DFT results

crystal  space group  system  functional  result
RbTaO3  No. 148  lattice fixed to that of KTaO3  DFT-HSE06  lowest optical phonon at the zone centre (negative if imaginary) 91.85 cm⁻¹
MgNiP  No. 187  -  DFT-PBEsol  lowest optical phonon at the zone centre (negative if imaginary) 204.3 cm⁻¹
CaPd2AsP3  No. 44  +2.4% biaxial strain parallel to (001), zero out-of-plane strain  DFT-PBEsol  lowest optical phonon at the zone centre (negative if imaginary) 18.19 cm⁻¹
ordered Hf0.25Zr0.75O2  No. 25  -  DFT-r2SCAN  lowest optical phonon at the zone centre (negative if imaginary) 20.04 cm⁻¹; mean electronic relative permittivity 2.991; long-wavelength refractive index (mean over directions) 1.729